Computed values

formula	space group	case	functional	remark	result
4H-SiC (space group P6₃mc) with 0.781% of the Si atoms replaced by Sb (3.8×10²⁰ cm⁻³)	-	periodically repeated neutral dopants, h site coordinated by 4 C, r2SCAN lattice constants of the pristine host, site symmetry 3m, no SOC	TASK on r²SCAN geometries	not checked against measurements; another form is close in energy, and other methods may prefer it	Fermi energy referenced to the CBM (RBA, dopant-free host, same electron density) 0.245 eV; D(EF) for rigid bands of the pure host at matched electron density 3e+21 per eV per cm³
reaction RuCp2* → Ru(cyclo[CCHCHCHCH])(Cp)* + H* on Ru(0001) precovered with 1.9 (Cp) per nm²	-	lateral cell area: 1.59 nm²	harmonic transition-state theory on rev-vdW-DF2	this method missed its lab check on clean surfaces' barriers; any barrier to entering the layer is left out; may be too fast, as any rise to the separated fragments isn't counted	log₁₀ of the reaction probability per gas-surface collision at 300 °C, without blocking by the layer 0.0
hexagonal In1 Rh1 Y1	P-62m	r2SCAN lattice parameters and atomic positions	DFT (r2SCAN)	-	a-axis ρ₀λ figure of merit in the constant-mean-free-path approximation 24.8 ×10⁻¹⁶ Ω m²; resistivity–mean free path product for transport along c, constant-λ approximation 12.3 ×10⁻¹⁶ Ω m²; constant-mean-free-path ρλ (harmonic mean over the three principal axes) 18.5 ×10⁻¹⁶ Ω m²
AlN(0001) with 75% of the surface Al atoms bearing NH2 and 25% bearing NH3	-	reaction N-H* + MoO2Cl2 → N-MoOCl2(OH)*, 1.00 nm² surface unit cell, gas-phase pressure of 10 Pa	transition-state theory on optB88-vdW//r²SCAN+rVV10	r2SCAN+rVV10 missed its lab check on sticking probabilities; a higher saddle may lie on the way; includes a surface proton's move; other bonds change too; the polar slab has an unscreened field; with estimated vibrations	log10[k(250 °C)/s⁻¹] for the adsorbed precursor state reacting 9.8